Simulation summary

1. ordered ZnSe0.75Te0.25 (space group Pmm2, #25), Bi_Te, 1 of 4 replaced: r2SCAN+D3(BJ)-ATM substitution energy 1.74 eV
2. AlCuAuMn (110) surface (space group F-43m, #216), 4.3 Å thick film: DFT (LDA) (remark: doubtful) spin polarisation near the Fermi level -19.29 %
3. SnMn (10-11) surface (space group P6/mmm, #191), 7.4 Å thick film: DFT (r2SCAN) mean distance to the nearest neighbour 2.698 Å, distance between the film's outermost nuclei 7.425 Å, shortest distance between two atoms 2.669 Å
4. L12 CrPt3 (space group Pm-3m), Bi substituting for Pt, 1 in 24: hybrid DFT (HSE06) (remark: doubtful) net spin moment of the cell 30.04 μB
5. ordered PtS1.6Se0.4 (space group P-3m1, #164), Sb_Se, 1 of 6 replaced: rVV10 substitution energy 0.63 eV
6. rocksalt tantalum carbide: DFT-PBEsol density of states within about 0.4 eV of the Fermi level 0.310 states/eV per atom
7. Mo3Ta2S10 (space group Cm, #8): r2SCAN+D3(BJ) density of states within about 0.4 eV of the Fermi level 0.324 states/eV per atom
8. Mo16Nb2C9 (space group C2/m, #12), close dopant pair: hybrid DFT (HSE06) density of states within about 0.4 eV of the Fermi level 0.465 states/eV per atom
9. Ca4IrO6 (space group R-3c), Rh substituting for Ir, 1 in 4: DFT-PBEsol substitution energy -0.34 eV
10. AlVF5 (space group Immm, #71): hybrid DFT (HSE06) volume 12.0 Å³/atom
11. AuPd2RhSc4 (10-10) surface (space group R-3m, #166), 5.3 Å thick film: DFT (r2SCAN) work function 3.38 eV
12. ZrTa2Nb3 (space group P4/mmm), (110) surface, 7.0 Å film: hybrid DFT (HSE06) density of states within about 0.2 eV of the Fermi level 0.929 states/eV per atom
13. Al7Zn2 (10-10) surface (space group P-31m, #162), 12.7 Å thick film: hybrid DFT (HSE06) computed band gap 0.00 eV
14. CuNiCo (100) surface (space group P4/nmm, #129), 4.9 Å thick film: hybrid DFT (HSE06) net moment 0.96 μB/atom
15. Ga3ZnCa (100) surface (space group I4mm, #107), 6.2 Å thick film: DFT (r2SCAN) work function 4.01 eV
16. GaAlBSb3 (space group Imm2): DFT-PBEsol bulk modulus 64 GPa